Simulation summary

Within r2SCAN, the (102) surface of Li4SrPt (Pmma) is found to have a workfunction of 2.82 eV. Within r2SCAN, the (1 5 -1) surface plane of MgPd₃Sn (C2/c, #15) is found to have a workfunction of 4.43 eV. The (3 1 0) surface plane of Sc₂ZnGe₂ (P4/mbm, #127) was studied in r2SCAN, where its workfunction equals 3.97 eV. The (1 1 0) surface plane of beta1-NiZn (non-spin-polarized) was studied in r2SCAN, where its workfunction equals 4.55 eV. The (1 0 0) surface plane of PtSnTe (P2₁3, #198) was studied in r2SCAN, where its workfunction equals 4.60 eV. The (0 2 1) surface plane of La₃AgO (Cmcm, #63) was studied in r2SCAN+rVV10, where its workfunction equals 3.15 eV. Within r2SCAN, the (10-12) surface plane of Hf₃ZrN₄ (P6₃/mmc, #194) is found to have a workfunction of 2.72 eV. The (0001) surface plane of Fe₂Ni₇ (P-31m, #162) was studied in r2SCAN, where its workfunction equals 4.86 eV. The (001) surface of Fe2NiB (I-4) was studied in r2SCAN, where its workfunction equals 4.87 eV. Within r2SCAN+rVV10, the (2 0 1) surface plane of Y₂Bi₂O (C2/m, #12) is found to have a workfunction of 4.15 eV. Within r2SCAN, the (101) surface of Hf4BN3 (C2/m) is found to have a workfunction of 2.70 eV. The (10-14) surface plane of Y₂SnTe (R-3m, #166) was studied in r2SCAN, where its workfunction equals 3.88 eV. The (0001) surface plane of Rh₃In₂S₂ (R-3m, #166) was studied in r2SCAN+rVV10, where its workfunction equals 4.75 eV. The (110) surface of Na2Au2Sn (C2/c) was studied in r2SCAN, where its workfunction equals 2.84 eV. Within r2SCAN, the (111) surface of Ca2HoZn3 (P4/mmm) is found to have a workfunction of 3.10 eV. Within r2SCAN+rVV10, the (0 4 1) surface plane of SrMg₂Pd (Cmcm, #63) is found to have a workfunction of 3.07 eV.